Nb4ZnGa9 in Cmmm / GGA-PBEsol / atomic volume: 16.7 Å³/atom
HgZnSi2As4 in I-4 / HSEsol / atomic volume: 22.1 Å³/atom